First-principles data

r²SCAN molecular dynamics run on rearranged form of amorphous HfO2 with F, then modified (O replaced by 2 F: 2.5 per nm²), recoil ejection of HfF4 from the surface, kick along the outward normal to the group HfF4 as a whole with ligands that it shared with its neighbours, which has 1 Hf-F, 1 Hf-O and 3 F-Hf bonds to the surface and whose Hf lies 1.86 Å below the highest atom, 1.19 nm² cell at 0 K, one trajectory after a recoil of 9.157 eV (remark: may be off, as the trajectory didn't conserve energy well; a learned potential made the glass) finished: maximum restoring force on HfF4 = 5.39 eV/Å, distance risen by the HfF4 when the restoring force peaks = 0.71 Å, polar ejection angle θ of HfF4 at the moment of escape = 36 °, lateral center-of-mass kinetic energy of HfF4 upon detachment from the surface = 0.40 eV, internal kinetic energy of HfF4 at the moment of escape = 0.32 eV, kinetic energy of the substrate when the HfF4 group clears the surface = 1.90 eV